Computed values

Compound & Space group & System & Method & Remark & Result \\
\hline
reduced-density amorphous InGaZnO₄ (ρ = 5.24 g cm⁻³) & - & O atom (bonded to 2 In and 1 Ga; 3.93 Å from the defect) at an O vacancy (charge 0; the missing O was bonded to 2 Ga and 1 Zn; nearest metals Zn at 1.5 Å, Ga at 1.5 Å, Ga at 2.6 Å, In at 3.3 Å and In at 3.8 Å) & HSE06 on r2SCAN geometries & such values missed their lab check; a learned potential made the glass; includes a lasting rearrangement of the glass & quadrupole coupling C_Q of ¹⁷O 5.79 MHz \\
Ba₃Hf₂O₇ in the Ruddlesden-Popper structure & - & (001) film at 0% biaxial strain, space group I4/mmm, the ideal Ruddlesden-Popper cell's axes a ≤ b & DFT-LDA & the same calculation in r2SCAN+rVV10 missed its lab check; r2SCAN+rVV10 missed a lab check of how strain shifts anatase's soft mode & soft-mode frequency along a 104 cm-1; soft-mode frequency along b 104 cm-1; soft-mode frequency along c 127 cm-1; soft-mode share of the ionic permittivity along a 0.26; soft-mode share of the ionic permittivity along b 0.26; soft-mode share of the ionic permittivity along c 0.23 \\
clean TiC(100) & - & reaction SiMe3(NMe2) → SiMe3* + NMe2* (SiMe3(NMe2) = (dimethylamino)trimethylsilane), 1.21 nm² cell, gas at 10 Pa & transition-state theory on rev-vdW-DF2//r2SCAN+rVV10 & this method missed its lab check on sticking probabilities; the product can fall back, so it assumes a further step that takes 1 s & log10 of the net rate per site in s⁻¹, ignoring competing reactions (150 °C) -10.4; log10 of the net rate per site in s⁻¹, ignoring competing reactions (250 °C) -9.2; log10 of the net rate per site in s⁻¹, ignoring competing reactions (350 °C) -9.2; log10 of the net rate per site in s⁻¹, ignoring competing reactions (450 °C) -10.0 \\
CH₂C(C)C(CH₂)O adsorbate on Ru(10-11) & - & - & rev-vdW-DF2 & - & net Bader charge on the adsorbate -1.37 e; work function change on adsorption (one adsorbate per 0.93 nm²) -0.47 eV; highest harmonic wavenumber of the adsorbate 3021 cm-1 \\
gaseous CH3C(NH)NH2 & - & 10 Pa in 100 Pa of N2 & unimolecular rate theory on ωB97M(2)//PBE0-D3(BJ) & the same calculation in ωB97M-V missed its lab check on main-group rates; faster routes may be missing & log10 of the total one-step unimolecular decomposition rate in s⁻¹ (100 °C) -24.3; log10 of the total one-step unimolecular decomposition rate in s⁻¹ (200 °C) -16.4; log10 of the total one-step unimolecular decomposition rate in s⁻¹ (300 °C) -11.2; log10 of the total one-step unimolecular decomposition rate in s⁻¹ (400 °C) -7.6; temperature at which the total one-step unimolecular decomposition rate reaches 0.01 s⁻¹ 645 °C \\
GaN & P63mc & recoiling Ga atom, wurtzite structure, bonded to 4 N, 192-atom cell at 0 K, kicked about 3° off the line of one of its bonds, away from that neighbour, 67° from pointing at a bonded neighbour, 72° from the c axis, on a line that passes 1.3 Å from the Ga atom 4.3 Å ahead, one trajectory after a recoil of 24.8 eV & r2SCAN molecular dynamics & - & potential energy over the perfect crystal's (at 57.14 fs) 16.29 eV; potential energy over the perfect crystal's (at 88.72 fs) 19.56 eV; potential energy over the perfect crystal's (at 130.83 fs) 19.28 eV; potential energy over the perfect crystal's (at 193.98 fs) 17.84 eV; potential energy over the perfect crystal's (at 292.22 fs) 16.13 eV; potential energy over the perfect crystal's (at 436.08 fs) 15.84 eV \\
CpMo(CO)2(allyl)/HCOOH thermal ALD process for Mo on Mo(321) & - & doses: 10 Pa for 2 s then 100 Pa for 10 s, with 5 s purges & a mean-field microkinetic model on rev-vdW-DF2 (worse than guessing on published processes) & this model missed its lab check; every site acts as a step edge in the model; the precursor already loosens a ligand as it lands; the model has no sink for the precursor's carbon, so any that stays limits growth; saturation is unsure, as dense layers rebuild the surface; self-limited growth & net Mo growth per cycle (400 °C) 2.2 atoms/nm² \\
4H-SiC & P63mc & vacancy of Si, 4H polytype, charge -2, spin 1, on the quasi-cubic site of Si, about Cs symmetry, nucleus: C with 4 Si at 1.87 to 1.91 Å, 2.95 Å from the atom with the most spin, mean of 2 alike & r2SCAN on HSE06 geometries & not fully relaxed; in a test radical the isotropic part was over 25% off the all-electron value & isotropic ¹³C hyperfine coupling a 10.5 MHz; axial ¹³C hyperfine coupling b (A∥ = a + 2b) 1.88 MHz \\
Cu₂O(100) with 5.6 bridging OH per 100 Å² (model for the native oxide on copper) & - & reaction MoO2Br2 → MoO2Br* + Br* (with one of the surface's OH pulled off it and onto the Mo), 1.43 nm² cell & HSE06-D3(BJ)//r2SCAN+rVV10 & not checked against measurements & reaction energy (from the separated reactants to the adsorbed products) -2.13 eV \\
a-InGaZnO (In:Ga:Zn = 1:3:6) & - & O atom (bonded to 1 Ga and 3 Zn; 3.41 Å from the defect) at an O vacancy (charge 0; the missing O was bonded to 1 Ga and 3 Zn; nearest metals Zn at 1.4 Å, Zn at 1.6 Å, Zn at 2.0 Å, Ga at 2.5 Å and Zn at 2.9 Å) & DFT (r2SCAN) & not checked against measurements; a learned potential made the glass; with the core hole its sign may differ & initial-state O 1s binding-energy shift (relative to its element's mean in the defect-free film) -0.01 eV; initial-state O 1s binding-energy shift (relative to the same atom without the defect) -0.03 eV \\
a-SiO₂ slab with 4.1 surface OH per nm² & - & reaction Ru(acac)2(CO)2 → Ru(acac)2(CO)* + CO (Ru(acac)2(CO)2 = bis(acetylacetonato)dicarbonylruthenium) at a full inhibitor layer of acetic acid (bound by AcOH + OH* → C2H3O2* + H2O; 3.4 per nm²), less one molecule per cell,, 1.45 nm² cell, gas at 10 Pa & transition-state theory on optB88-vdW//r2SCAN+rVV10 & not checked against measurements; one patch of a glass that a learned potential made; the slab has a lower form; with estimated vibrations & log10 of the net rate per site in s⁻¹, ignoring competing reactions (150 °C) -14.0; log10 of the net rate per site in s⁻¹, ignoring competing reactions (250 °C) -12.0; log10 of the net rate per site in s⁻¹, ignoring competing reactions (350 °C) -10.7 \\
amorphous Al₂O₃ surface with OH at an areal density of 7.2 nm⁻² & - & surface Al atom (bonded to 5 O, and to O of the adsorbate; 1.9 Å below the adsorbate-free surface's top heavy atom) beside intact adsorbed HCOOH, coverage 0.90 per nm² & HSE06 ΔSCF on r2SCAN+rVV10 geometries & one small patch, and a learned potential made the glass; the surface is metastable, as it has a lower form; at best metastable, as a reacted form is lower & core-level Al 2p3/2 binding-energy shift (relative to the substrate's own line) 0.92 eV \\